isolated neutral K–Sr atom pair, lowest state found, E(AB) − E(A) − E(B) / scalar-relativistic CCSD(T) (remark: not checked against measurements) / interaction energy (0.4 Å apart): 2569.9 eV / interaction energy (0.45 Å apart): 1821.6 eV / interaction energy (0.5 Å apart): 1329.2 eV / interaction energy (0.6 Å apart): 772.4 eV / interaction energy (0.7 Å apart): 489.1 eV / interaction energy (0.8 Å apart): 322.6 eV
O vacancy near the interface of nitrided SiO2 on Si(001), 1.1 Å into the Si from interface 1, total charge 0, reaction: Si-Si + H2 → Si-H + H-Si / r²SCAN+rVV10 (remark: one path at one site in one model; not checked against measurements) / energy of the initial state relative to the neutral site alone and H2 in the gas: 0.45 eV / energy of the transition state relative to the neutral site alone and H2 in the gas: 2.26 eV / energy of the final state relative to the neutral site alone and H2 in the gas: 0.69 eV
SBr₂⁺ formation from gas-phase SOBr₂ (e⁻ + SOBr₂ → SBr₂⁺ + O + 2e⁻) / ωB97M-V//ωB97X-D3(BJ) (remark: not checked against measurements) / thermochemical threshold energy at 0 K: 13.29 eV
beta-silicon nitride [P6₃/m, no. 176], As at the N position, direction-averaged, N site (Wyckoff 6h), net charge +2, interstitial-like As adjacent to the vacated site, excl. carrier scattering of phonons / PBEsol (partly with r²SCAN force constants) + T-matrix and Boltzmann transport (remark: the same calculation in r2SCAN missed its lab check on dopants that give free carriers; the defect's scattering is probably a little low; rough, as it's largely extrapolated to long waves; this method makes the pure crystal's conductivity far too high) / lattice thermal conductivity at 300 K (1e21 defects/cm³): 15.4 W/(m K)
gas-phase reaction Si(CH3)3(NHSi(CH3)3) + SiH(OSiH3)3 → Si(CH3)3(Si(OSiH3)3) + Si(CH3)3(NH2), second reactant: a molecular model of a hydride; surface modeled: silica / transition-state theory with Eckart tunneling on PW6B95-D3(BJ)//ωB97X-D3(BJ) (remark: not checked against measurements) / log10 of the rate constant in cm³ molecule⁻¹ s⁻¹ (100 °C, high-pressure limit): -46.5 / log10 of the rate constant in cm³ molecule⁻¹ s⁻¹ (200 °C, high-pressure limit): -40.2 / log10 of the rate constant in cm³ molecule⁻¹ s⁻¹ (300 °C, high-pressure limit): -36.1 / log10 of the rate constant in cm³ molecule⁻¹ s⁻¹ (400 °C, high-pressure limit): -33.2
wurtzite ZnO with Ti on 2.08% of the cation sites and compensating vacancies on 2.08% of the cation sites, stress-free, one quasi-random Zn46TiO48 cell, uniform polarization reversal through the layered hexagonal structure / r²SCAN+rVV10 / volume per cation site (at the transition state): 22.42 Å³ / c/a ratio (at the transition state): 1.302 / computed band gap (at the transition state): 1.2 eV
gold (Au) [Fm3̄m, no. 225], O interstitial / r2SCAN / relaxation volume (216-site supercell): 15.6 Å³ / distance from the defect atom to the nearest Au atom: 2.14 Å / Bader charge of the O defect atom: -0.89 e
wet-etch step in which aqueous NH₂O⁻ breaks the Si-O bond of the SiO₂ cluster model Si(OSiH₃)₂(OH)-OSiH₃, with 3 extra explicit water molecules and 1 M etchant, via an associative route / ωB97M-V/SMD//B3LYP-D4 (remark: this method missed its lab check; B3LYP-D4 and ωB97M-V disagree, so the saddle may be misplaced; a lower path may exist) / gas-phase electronic part of the Gibbs energy barrier at 25 °C: 57.7 kJ/mol / continuum solvation part of the Gibbs energy barrier at 25 °C: -16.8 kJ/mol / zero-point part of the Gibbs energy barrier at 25 °C: 7.5 kJ/mol / thermal enthalpy part of the Gibbs energy barrier at 25 °C: -7.9 kJ/mol / entropic (-TΔS) part of the Gibbs energy barrier at 25 °C: 22.2 kJ/mol
Ru (0001), bare, reaction Hacac → C5H7O2* + H* (by C-H scission; Hacac = acetylacetone (enol)), A = 1.01 nm², P = 10 Pa / transition-state theory on optB88-vdW//r²SCAN+rVV10 (remark: r2SCAN+rVV10 missed its lab check on sticking probabilities) / log10 of the rate constant of the reaction from the adsorbed state in s⁻¹ (250 °C): 12.9 / log10 of the reverse rate constant in s⁻¹ (250 °C): 5.4 / log10 of the reaction probability per collision (250 °C): 0.0
CH₂CCHCCH* on Al/Rh-terminated RhAl(110) / detailed balance with unit sticking on optB88-vdW//rev-vdW-DF2 (remark: the same calculation in rev-vdW-DF2 missed its lab check on binding energies) / log10 of the desorption rate constant in s⁻¹ (200 °C): -12.5 / log10 of the desorption rate constant in s⁻¹ (300 °C): -6.8 / log10 of the desorption rate constant in s⁻¹ (400 °C): -2.9
amorphous Al2O3 with 7.2 OH per nm², reaction O-H* + Mo(NMe2)4 → O-Mo(NMe2)3* + HNMe2 (Mo(NMe2)4 = tetrakis(dimethylamido)molybdenum) at a full inhibitor layer of (dimethylamino)trimethylsilane (bound by SiMe3(NMe2) + H* → SiC3H9* + C2H7N; 2.7 per nm²), 1.11 nm² cell / HSE06-D3(BJ)//r²SCAN+rVV10 (remark: not checked against measurements; one patch of a glass that a learned potential made; the slab has a lower form) / transition-state energy (relative to the separated reactants): 1.90 eV / activation barrier (from the adsorbed state): 2.65 eV / shift of the transition-state energy by the inhibitor (inhibited less uninhibited surface, each at its best site): 2.92 eV / reaction energy (from the separated reactants to the adsorbed products): 1.40 eV / reaction energy (from the separated reactants to the separated products): 1.85 eV
polar orthorhombic (Pca21) ZrO₂ with Mg on 3.12% of the cation sites and Ta on 6.25% of the cation sites, 0 GPa, Zr₂₉Ta₂MgO₆₄ quasirandom supercell, single configuration, single domain, 1-axis on the long axis, 3-axis on the polarization vector as defined from cubic fluorite / r²SCAN+rVV10 (remark: not checked against measurements) / piezoelectric constant d33: -2.7 pm/V / piezoelectric constant d31: -3.2 pm/V / piezoelectric constant d32: -3.0 pm/V / piezoelectric constant d15: -3.2 pm/V / piezoelectric constant d24: 8.5 pm/V / piezoelectric constant d33,f of a clamped film (along c): -4.54 pm/V